Calculated properties

Q: What does PBE give for CoAg (space group Pm-3m)?
A: The crystallographic density Dx is 9.598 g/cm3, the average distance from each atom to its closest neighbor is 2.656 Å, the a is 3.067 Å and the min. NN distance for Ag is 2.656 Å.

Q: What does SCAN give for anatase TiO2 (space group I41/amd)?
A: The calculated energy band gap is 2.54 eV.
In the lab, TiO2 (I41/amd) shows a band gap of 3.2 eV (anatase, bulk).

Task: estimate the r2SCAN result for PbSrZr2O6 (space group Pmm2).
Answer: E_f -3.13 eV per atom

Task: estimate the Stillinger-Weber (force field) result for Hg6S2Se3Te (space group P3m1).
Answer: min. optical phonon freq. at Γ (imag. as negative) 21.80 cm⁻¹

Task: estimate the PBEsol result for a freestanding sheet of TiVO4 (biaxially strained in plane by +0.8%).
Answer: net magnetization 0.17 Bohr magnetons per atom

Q: What does MS2 give for simple cubic Sb?
A: The average vF is 15.92 10⁵ m/s.

Task: estimate the r2SCAN+rVV10 result for Ge2Ga2Te5 (space group R3m).
Answer: calculated energy band gap 0.00 eV

Task: estimate the PBE+D3(BJ) result for ordered NbMoS2.5Se1.5 (space group P3m1).
Answer: volume 18.8 Å³ per atom

Task: estimate the MS2 result for TaNS (space group P21/c) (remark: doubtful: it includes the strain energy of another functional's geometry).
Answer: E_f -0.89 eV per atom

Task: estimate the RPBE result for NbWTi2O8 (space group P2/m).
Answer: D(E) averaged from about 0.4 eV below to about 0.4 eV above EF 0.492 states/eV per atom

Task: estimate the PBEsol result for FeBi (space group Cmcm) (remark: not the ground state).
Answer: net magnetization 0.00 Bohr magnetons per atom

Task: estimate the PET-OMat-S (machine-learned potential) result for InB2N3 (space group P3m1).
Answer: B0 212 GPa

Task: estimate the PET-OMAD-S+D3(BJ) (machine-learned potential) result for CdHg2ZnS4 (space group Amm2) (+3% biaxial strain in the (100) plane).
Answer: strain energy per atom 12.49 meV atom⁻¹ and avg. in-plane stress (+ = tension) 2.970 GPa

Q: What does MACE-MPA-0+D3(BJ) (machine-learned potential) give for ordered GaP0.5As0.25Sb0.25 (space group R3m) (cell parameters taken from In4P2AsSb)?
A: The Hill shear modulus is 24.92 GPa, the isotropic Young's modulus in the Voigt–Reuss–Hill (VRH) scheme is 52.08 GPa, the stiffness matrix element C11 is 56.60 GPa, the stiffness matrix element C12 is 5.06 GPa, the stiffness matrix element C13 is -0.81 GPa and the stiffness matrix element C33 is 52.27 GPa.

Q: What does rSCAN give for a freestanding sheet of ordered GaTeCl0.5I0.5 (biaxially strained in plane by +0.75%) (remark: doubtful)?
A: The CBM depth below vacuum is 4.38 eV.

Task: estimate the LDA result for WSnSe4 (space group P-6m2) (+2.4% equibiaxial strain in (0001)) (remark: doubtful).
Answer: strain energy per atom 10.02 meV atom⁻¹

Q: What does LDA give for CuAlCl2Br2 (space group Cm)?
A: The me* is 0.36 m_e.

Task: estimate the SCAN result for CsLi2Sb (space group Fm-3m).
Answer: calculated energy band gap 1.04 eV

Task: estimate the PBE result for HfSiC2 (space group P63mc) (+0.5% biaxial strain in the (0001) plane) (remark: doubtful).
Answer: average high-frequency dielectric constant 11.59 and static refractive index n(0) averaged over directions 3.404

Task: estimate the MACE-MPA-0 (machine-learned potential) result for CaCuOS (space group Pmmm).
Answer: E_f -1.28 eV per atom

Q: What does PBEsol give for Co2Ni3Si10 (space group Immm)?
A: The a is 3.779 Å, the lattice constant b is 5.334 Å, the cell length c is 18.88 Å, the crystallographic density Dx is 5.018 g/cm3, the average distance from each atom to its closest neighbor is 2.298 Å and the minimum first-shell distance around Si is 2.283 Å.

Q: What does PBEsol give for Sr2ZrRuO6 (space group P4/mmm) (remark: not the ground state)?
A: The a is 4.012 Å, the cell length c is 8.069 Å, the crystallographic density Dx is 5.927 g/cm3 and the average distance from each atom to its closest neighbor is 2.151 Å.

Q: What does PET-OMAD-S (machine-learned potential) give for alpha-Ge3N4 (uniaxially strained by -1.5% along [1-100])?
A: The strain energy per atom is 2.001 meV atom⁻¹ and the uniaxial stress σ (positive in tension) is -3.349 GPa.

Q: What does PBE+U give for Na4Mn3FeO8 (space group P2/m)?
A: The volume is 11.2 Å³ per atom.

Q: What does LDA give for Si3C (space group P-4m2) (+3.6% biaxial strain in (001), no Poisson relaxation)?
A: The calculated energy band gap is 0.00 eV.

Task: estimate the PBEsol result for Sr4RhSbO8 (space group C2/m).
Answer: crystallographic density Dx 5.916 g/cm3, average distance from each atom to its closest neighbor 2.118 Å, a 13.08 Å, lattice constant b 4.003 Å, cell length c 7.915 Å and β angle of the conventional unit cell 107.8 degrees

Task: estimate the MACE-MPA-0+D3(BJ) (machine-learned potential) result for InAlAs2 (space group F-43m).
Answer: volume 25.5 Å³ per atom

Task: estimate the LDA result for HfZr2TaO8 (space group P-4m2) (-3% biaxial strain in the (100) plane) (remark: doubtful).
Answer: D(E) averaged from about 0.4 eV below to about 0.4 eV above EF 0.288 states/eV per atom

Q: What does PBEsol give for WMoAsP (space group Pmm2) (+4.5% uniaxial strain along [010])?
A: The D(E) averaged from about 0.4 eV below to about 0.4 eV above EF is 0.543 states/eV per atom.

Task: estimate the r2SCAN result for InGaS3 (space group C2/m) (-0.5% biaxial strain in the (001) plane).
Answer: volume 21.7 Å³ per atom

Q: What does PBE give for B8 FeO (space group P63/mmc) (+1.5% uniaxial strain along [11-20])?
A: The average lateral strain is -0.516 %.

Q: What does PW91 give for ordered Sr0.5Ca0.5TiO3 (space group Cmcm) (remark: doubtful)?
A: The reciprocal of the direction-averaged inverse hole effective mass is 1.660 m_e.